First-principles data

- Fe25Ir2 in R3m, pair in the far arrangement: r2SCAN meta-GGA (remark: doubtful) total spin moment ms of the cell 66.99 Bohr magnetons
- Ag2ZnSiTe4 in I-4, Sb_Si center, Sb doping level: 20%: DD-r2SCANH total spin moment ms of the cell 1 Bohr magnetons, maximum local spin moment 0.125 Bohr magnetons